DFT results

r2SCAN+U+rVV10 gives triclinic TiCF7 (space group P-1) a calculated smallest valence-to-conduction band separation at the same k-point of 3.01 eV. r2SCAN+rVV10 predicts that Na4AlNH4 (space group Cmc21) has a calculated smallest valence-to-conduction band separation at the same k-point of 2.73 eV. HSE06 gives cubic Ga3In2Cu3P2S6 (space group I-43m) a calculated smallest valence-to-conduction band separation at the same k-point of 1.88 eV. HSE06 predicts that monoclinic Ta2S5 (space group C2/m) has a calculated smallest valence-to-conduction band separation at the same k-point of 1.25 eV and a calculated Eg^SOC of 0.98 eV. HSE06 gives SiP2O7 (space group C2/c) a calculated smallest valence-to-conduction band separation at the same k-point of 7.39 eV. HSE06 gives hexagonal W2Fe4MgBa5KRbO19 (space group P63mc) a calculated smallest valence-to-conduction band separation at the same k-point of 3.45 eV. HSE06 predicts that monoclinic Fe2Zn3SiS8 (space group P21) has a calculated smallest valence-to-conduction band separation at the same k-point of 2.29 eV. HSE06 predicts that K8SrCaW4ReO20(AsO4) (space group R3) has a calculated smallest valence-to-conduction band separation at the same k-point of 4.16 eV, a mass density of 4.38 g/cm^3 and an E_hull (compound itself excluded from the hull) of 39 meV atom⁻¹. r2SCAN+U predicts that orthorhombic ZrNiMgO4 (space group Pmma) has a calculated smallest valence-to-conduction band separation at the same k-point of 2.98 eV. r2SCAN+rVV10 predicts that monoclinic Sc2Te2S (space group C2/c) has a calculated smallest valence-to-conduction band separation at the same k-point of 0.34 eV. HSE06 predicts that orthorhombic ZnHgS2 (space group Pna21) has a calculated smallest valence-to-conduction band separation at the same k-point of 1.75 eV. r2SCAN+rVV10 gives monoclinic BiAg5SeS3 (space group P21) a calculated smallest valence-to-conduction band separation at the same k-point of 1.48 eV. HSE06 predicts that Sr2MnO3 (space group Pca21) has a calculated smallest valence-to-conduction band separation at the same k-point of 2.79 eV. HSE06 predicts that monoclinic BaS3O9 (space group C2) has a calculated smallest valence-to-conduction band separation at the same k-point of 4.35 eV, a mass density of 2.43 g/cm^3 and an E_hull (compound itself excluded from the hull) of -7 meV atom⁻¹. HSE06 gives tetragonal MnHgCs2Cl6 (space group I4/mmm) a calculated smallest valence-to-conduction band separation at the same k-point of 2.06 eV, a mass density of 4.09 g/cm^3 and an E_hull (compound itself excluded from the hull) of 33 meV atom⁻¹. HSEsol gives monoclinic Bi2HgAu2Cs2 (space group C2/m) a calculated smallest valence-to-conduction band separation at the same k-point of 2.05 eV, a calculated Eg^SOC of 1.48 eV, a mass density of 6.65 g/cm^3 and an E_hull (compound itself excluded from the hull) of 47 meV atom⁻¹.